Compound & Space group & System & measured & Method & Result \\
\hline
Br6 Cs2 Fr1 K3 & C2/m, no. 12 & - & - & r²SCAN+rVV10 & E$_{form}$ -2.13 eV/atom \\
C1 Ti2 Zr1 & P6$_3$/mmc, no. 194 & - & - & DFT (PBEsol) & mean atomic volume 15.1 Å^3/atom \\
Bi1 Ca2 Rb2 Sb1 & P4mm, no. 99 & +3% strain along [100], no Poisson relaxation & - & r²SCAN+D4 & static ε$_r$ 11.5 \\
Nb1 Pd2 W1 & Pmmm, no. 47 & - & - & AM05 & electronic density of states near the Fermi level (within about 0.2 eV) 0.706 states/eV per atom \\
Al1 Cu5 Hf1 & P4/mmm, no. 123 & - & - & DFT-LDA & E$_{form}$ 0.09 eV/atom \\
Cs4ZnAs2 & R-3m & - & - & HSE06 hybrid DFT & calculated energy gap 1.24 eV \\
BaClBr & Pnma & - & BaClBr (Pnma): density 4.5 g/cm³ (Eu-doped) & r2SCAN meta-GGA & a 8.044 angstrom; unit-cell parameter b 4.983 angstrom; length of lattice vector c 10.10 angstrom; D$_{calc}$ 4.145 g/cm³; average distance from each atom to its closest neighbor 3.165 angstrom \\
KYRuH6 & F-43m & - & - & HSE06 hybrid DFT & polycrystalline Poisson's ratio ν (Hill average) 0.281; isotropic aggregate V$_P$ 5.122 km s⁻¹; speed of sound (shear waves, polycrystal) 2.828 km s⁻¹; θ$_D$^el 426.0 K \\